Calculated properties

| compound | space group | system | functional | result |
|---|---|---|---|---|
| (010)-oriented orthorhombic Ni3La2 surface | Cmce | slab: large | learned potential, on a structure that it relaxed and DFT didn't | O adsorption energy from a machine-learned potential (geometry optimized with that potential, not DFT) -2.89 eV |
| (111)-oriented tau-boride Co21Ti2B6 surface | - | slab: large | learned potential, on a structure that it relaxed and DFT didn't | O adsorption energy from a machine-learned potential (geometry optimized with that potential, not DFT) -0.87 eV |
| (112)-oriented tetragonal Ru2Ge3 surface | P-4c2 | - | learned potential, on a structure that it relaxed and DFT didn't | O adsorption energy from a machine-learned potential (geometry optimized with that potential, not DFT) 0.35 eV; S adsorption energy from a machine-learned potential (geometry optimized with that potential, not DFT) -1.60 eV; oxygen adsorption energy minus sulfur adsorption energy from a machine-learning force field (MLFF), on an MLFF-optimised structure not optimised by DFT 1.944 eV |
| (001)-oriented tetragonal NiCo4Zr5 surface | P4/mmm | slab: large | learned potential, on a structure that it relaxed and DFT didn't | O adsorption energy from a machine-learned potential (geometry optimized with that potential, not DFT) -3.71 eV |
| (113)-oriented tetragonal Ni7Fe5 surface | P4/mmm | slab: large | learned potential, on a structure that it relaxed and DFT didn't | O adsorption energy from a machine-learned potential (geometry optimized with that potential, not DFT) -0.418 eV |
| (111)-oriented cubic Co21Sc2B6 surface | Fm-3m | slab: large | learned potential, on a structure that it relaxed and DFT didn't | O adsorption energy from a machine-learned potential (geometry optimized with that potential, not DFT) -0.78 eV |
| (001)-oriented monoclinic AlCu6Li3 surface | P21/m | - | learned potential, on a structure that it relaxed and DFT didn't | O adsorption energy from a machine-learned potential (geometry optimized with that potential, not DFT) -1.84 eV |
| (013)-oriented orthorhombic Nb2N3 surface | Pnma | slab: large | learned potential, on a structure that it relaxed and DFT didn't | O adsorption energy from a machine-learned potential (geometry optimized with that potential, not DFT) 0.475 eV |
| Fe2Pt3Al | Cmmm | (132) surface, slab: large | learned potential, on a structure that it relaxed and DFT didn't | O adsorption energy from a machine-learned potential (geometry optimized with that potential, not DFT) -0.575 eV |
| (010)-oriented orthorhombic GaHfGe surface | Cmcm | slab: large | learned potential, on a structure that it relaxed and DFT didn't | O adsorption energy from a machine-learned potential (geometry optimized with that potential, not DFT) -0.264 eV |
| (001)-oriented spinel Mn2MgO4 surface | I41/amd | - | learned potential, on a structure that it relaxed and DFT didn't | O adsorption energy from a machine-learned potential (geometry optimized with that potential, not DFT) 3.16 eV; Cl adsorption energy from a machine-learned potential (geometry optimized with that potential, not DFT) 0.40 eV; oxygen adsorption energy minus chlorine adsorption energy from a machine-learning force field (MLFF), on an MLFF-optimised structure not optimised by DFT 2.77 eV |
| (001)-oriented tetragonal MoTi4C5 surface | I4/m | slab: large | learned potential, on a structure that it relaxed and DFT didn't | O adsorption energy from a machine-learned potential (geometry optimized with that potential, not DFT) 0.339 eV |